Computed values

Formula & Case & Functional & Result \\
\hline
gaseous GaCl3(NCMe) & name: (acetonitrile)trichlorogallium & ωB97M-V//ωB97X-D3(BJ) & Ga 4s character of the excess-electron orbital in the fragmented anion 36 %; Cl 3p character of the excess-electron orbital in the fragmented anion 34 %; Ga 4p character of the excess-electron orbital in the fragmented anion 23 %; proportion of the fragmented anion's extra-electron orbital not accounted for by shells occupied in the isolated atoms 6 %; root-mean-square (RMS) radius of the attached electron's orbital in the fragmented anion 2.0 Å \\
gaseous GaF3(PMe3) & name: trifluoro(trimethylphosphine)gallium & ωB97M-V//ωB97X-D3(BJ) & Ga 4s character of the excess-electron orbital in the fragmented anion 44 %; Ga 4p character of the excess-electron orbital in the fragmented anion 26 %; F 2p character of the excess-electron orbital in the fragmented anion 23 %; proportion of the fragmented anion's extra-electron orbital not accounted for by shells occupied in the isolated atoms 6 %; root-mean-square (RMS) radius of the attached electron's orbital in the fragmented anion 1.8 Å \\